1. amorphous In-Ga-Zn oxide (In:Ga:Zn = 2:3:1), In atom (neighbours O at 2.09, 2.09, 2.10, 2.12 and 2.27 Å; nearest metal Zn at 3.25 Å; 4.39 Å from the defect) at an O vacancy holding one H (charge 0; as H on metal; the missing O was bonded to 1 In, 2 Ga and 1 Zn; nearest metals Ga at 1.9 Å, Zn at 2.1 Å, Ga at 2.5 Å, In at 2.7 Å and Ga at 3.3 Å): DFT-r2SCAN (remark: not checked against measurements; a learned potential made the glass; it may ionize in a larger cell; this method's Ga and In couplings were 30 to 70% too small in two measured radicals; the isotropic part lacks core polarization; this form is never the stable one in HSE06) ¹¹⁵In hyperfine tensor average (Axx + Ayy + Azz)/3 363 MHz, principal hyperfine parameter Aii of ¹¹⁵In (smallest in magnitude) 359 MHz, second-strongest principal hyperfine coupling to the indium-115 nucleus 359 MHz, largest-magnitude eigenvalue of the In-115 hyperfine matrix 370 MHz
2. HCOOH* dissociation to HCOO* and H* on the Rh(111) surface with 1.9 preadsorbed EtCp ligands per nm², 1.57 nm² of surface per periodic cell: rev-vdW-DF2 (remark: this method missed its lab check on clean surfaces' barriers; any barrier to entering the layer is left out) energy of the activated complex relative to the reactant in the gas phase -0.50 eV
3. reaction Ir(C2H4)2Cp(g) + 11/4 O3(g) → Ir(s) + 3/4 CpH(g) + 2 C2H4(g) + 5/4 CO2(g) + 11/4 O2(g) + 1/4 H2O(g): r²SCAN+rVV10//rev-vdW-DF2 (remark: this method missed its lab check, putting depositions too far uphill) ΔE_rxn (electronic) -10.52 eV, Gibbs free energy change at 200 °C for gaseous reactants and products each at 1 bar -12.95 eV, Gibbs free energy change at 300 °C for gaseous reactants and products each at 1 bar -13.44 eV, Gibbs free energy change at 400 °C for gaseous reactants and products each at 1 bar -13.92 eV
4. adlayer of acac on Al/Cu-terminated θ-CuAl2(101), 1.88 nm² cell, acac: acetylacetonate: rev-vdW-DF2 work function Φ at 0.5 nm⁻² 3.90 eV, adsorbate Bader charge, averaged over the adlayer, at 0.5 adsorbates/nm² -1.01 e, work function Φ at 1.1 nm⁻² 3.44 eV, adsorbate Bader charge, averaged over the adlayer, at 1.1 adsorbates/nm² -1.03 e, work function Φ at 1.6 nm⁻² 3.10 eV, adsorbate Bader charge, averaged over the adlayer, at 1.6 adsorbates/nm² -1.05 e
5. ferroelectric orthorhombic HfO₂, N(O), O site, CN = 3 (Hf), d_avg = 2.10 Å, M = 1 μB (q = +2), 0 μB (q = +1), metastable at q = +1: DFT-r2SCAN (remark: such values missed their lab check) E(q = +2, Req of q = +1) − E(q = +2, Req of q = +2) 1.15 eV, Huang–Rhys factor in charge state +2, starting from the geometry of charge state +1 29, effective vibrational quantum ħΩ at charge +2 along the generalized coordinate Q between charge states +2 and +1 33 meV, E(q = +1, Req of q = +2) − E(q = +1, Req of q = +1) 1.17 eV, Huang–Rhys factor in charge state +1, starting from the geometry of charge state +2 33, effective vibrational quantum ħΩ at charge +1 along the generalized coordinate Q between charge states +2 and +1 30 meV
6. initially bare Ag(111), after adsorbing 10.4 S per nm², reaction 1/2 S2(g) → S(surface), 0.86 nm² cell: r²SCAN+rVV10 (remark: this method missed its lab check; a rebuilt layer, which a real surface needn't reach) mean reaction energy between zero coverage and this coverage -1.22 eV, average reaction energy from 7.0 per nm² to this coverage -0.99 eV
7. H₃PO₄-mediated Zr–O bond scission in the ZrO₂ model cluster Zr(OH)₃-OZr(OH)₃ in water, 1 M etchant, 3 more waters treated explicitly, bond from the metal to the incoming group forms first: LC-ωPBE-D3(BJ)/SMD//B3LYP-D4 (remark: this method missed its lab check; includes the metal's uptake of water; the metal may hold too few waters; forms with a further bridge, which can be much lower, were left out) ΔG of the product complex vs. separated reactants (25 °C) -115.1 kJ/mol
8. alpha-cristobalite SiO₂ (101) surface carrying 4.9 × 10¹⁴ single silanols/cm², band of the rock of CH3 bonded to Si (mixed with the antisymmetric Si-C stretch of CH3 bonded to Si; the 2nd highest in wavenumber of 3 such; 2 modes per cell) at the reacting site before the step O-SiMe3* + Al2Me6 → O-Al2Me5* + SiMe4 (earlier: SiMe3(NMe2) binds at O-H and loses NMe2 as HNMe2), cell covering 1.6 square nanometres: rev-vdW-DF2 (remark: not checked against measurements) integrated IR absorption intensity per cell, polarised along the surface normal 0.2 km/mol